Computed values

With LAK on r²SCAN geometries, we obtain for an O atom (neighbours Zn at 1.95 Å (which has 4 O), In at 2.08 Å (5 O), In at 2.08 Å (5 O); 3.44 Å from the defect) at an O vacancy with one H 3.2 Å away (charge 0; as H on metal; the missing O was bonded to 3 In and 1 Ga; the metals nearest to the vacant site are In at 1.9 Å, Zn at 2.1 Å, In at 2.3 Å, Ga at 3.0 Å and Ga at 3.5 Å) in InGaZnO4 in a low-density amorphous state at 5.53 g/cm³ (remark: a learned potential made the glass; this form is never the stable one in HSE06) a l = 0 component of the spin population in the atom's PAW augmentation sphere of 0.006 electrons and a p component of the local spin magnetization in the PAW sphere of 0.055 electrons.